First-principles data

Calculations on Ga₃InP₃Sb [No. 160] ((0001) biaxial strain, ε = -0.5%) with r2SCANh yield a computed smallest direct gap of 0.506 eV.

Calculations on C₂Ti₃V [No. 166] with MACE-MPA-0 (machine-learned potential) yield a volume of 12.6 Å³/atom.

Calculations on AsCdPSn [No. 160] with DFT-LDA yield a density of states within about 0.2 eV of the Fermi level of 0.100 states/eV per atom.

With DFT-LDA, we obtain for Zr2TiPtSi4 [Pm] (on the lattice of Zr2TiNiSi4) (remark: doubtful: the average over energy may be far from the value at the Fermi level itself, and can even change the other way) a density of states within about 0.2 eV of the Fermi level of 0.426 states/eV per atom.

Calculations on AlF₆Rh [No. 148] with r²SCAN yield a formation energy of -2.82 eV/atom.

With HSE, we obtain for BaO₆PdSrZr [No. 216] a bulk modulus of 174 GPa.

Calculations on BeHgS₂ [No. 26] with GGA-PBEsol (remark: doubtful) yield a mean electronic relative permittivity of 7.463, a mean lattice thermal conductivity at 300 K of 4.106 W/(m K), a mean lattice thermal conductivity at 300 K with a single isotope of each element of 4.142 W/(m K) and a long-wavelength refractive index (mean over directions) of 2.732.

Calculations on AlIrMo₆ [No. 200] with HSE yield a formation energy of -0.15 eV/atom.

Calculations on Pt₂SSe₃ [No. 8] with HSE06+D3(BJ) yield a computed band gap of 0.00 eV.

With r²SCAN, we obtain for CaZrZnGa [F-43m] a density of 5.362 g/cm³, a mean distance to the nearest neighbour of 2.992 Å, a lattice constant a of 6.911 Å and a mean distance from the Zr site to its 8 nearest neighbours of 2.992 Å.

With BLYP, we obtain for BiK₃O₉Ta₂ [No. 164] a computed smallest direct gap of 1.627 eV.

With BEEF-vdW, we obtain for As₂BaCaP₂ [No. 2] a formation energy of -0.70 eV/atom.